First-principles data

Q: What does r2SCAN+rVV10 give for monoclinic PbMgI4 in P2/m?
A: The formation energy per atom is -0.96 eV atom⁻¹.

Q: What does DFT-HSE06 give for Sr7Co6O19 in P2/c?
A: The calculated band gap is 2.19 eV.

Task: estimate the DFT-PBEsol result for monoclinic Hf5MoN6 in C2/m.
Answer: ρ 13.30 g cm⁻³, E_compound − E_competing phases 53 meV/atom and total density of states (TDOS) at EF 0.38 per eV per atom

Q: What does DFT-r2SCAN give for monoclinic Al15RhTi8O40 in Cm?
A: The bulk modulus is 199 GPa.